DFT results

| Crystal | Case | Method | Remark | Bader charge of C (ground state) [e] | Bader charge of C (with the core hole, counting its charge) [e] | Adsorbate's gain of Bader electrons with the core hole (which overstates the charge transfer) | Range of the initial-state C 1s shifts over the like atoms (highest less lowest) [eV] |
|---|---|---|---|---|---|---|---|
| OH-terminated α-cristobalite SiO2(101) bearing 4.9 single Si–OH groups per square nanometer | C atom (in C12H29HfO4; bonded to H, O and 2 C; C-O 1.43 Å, C-C 1.52 Å; one of 3 alike) of reacted Hf(OiPr)4 (turned into C12H29HfO4 (with H from the slab, on O)), coverage 0.61 × 10¹⁴ cm⁻² | r2SCAN on r2SCAN+rVV10 geometries | other products may be lower | 0.55 | -0.54 | 0.09 | 0.20 |